4H-carborundum, Al replacing Si adjacent to Al replacing Si, 4H polytype, charge 0, spin 1, on the quasi-cubic site of Si and the quasi-cubic site of Si, about Cs symmetry, nucleus: C with 3 Si at 1.85 to 1.86 Å and 1 Al at 2.00 Å, 3.15 Å from the atom with the most spin, mean of 2 alike / PBEsol on HSE06 geometries (remark: the ground state is unsure; probably depends on the cell's size) / ¹³C Fermi contact term a: 4.18 MHz / ¹³C anisotropic hyperfine parameter b (A∥ = a + 2b): 4.19 MHz / spin density integrated over the atom's Voronoi cell: 0.110 electrons
C (Fd-3m), Au on C's site, charge -2, spin 1/2, about Cs symmetry, nucleus: C with 4 C at 1.49 to 1.57 Å, 1.49 Å from the atom with the most spin, mean of 2 alike / hybrid DFT (HSE06) / ¹³C Fermi contact term a: -18.2 MHz / ¹³C anisotropic hyperfine parameter b (A∥ = a + 2b): -0.44 MHz / spin density integrated over the atom's Voronoi cell: -0.003 electrons / s-orbital spin population in the atom's PAW sphere: -0.003 electrons / PAW-sphere p spin population of the atom: -0.012 electrons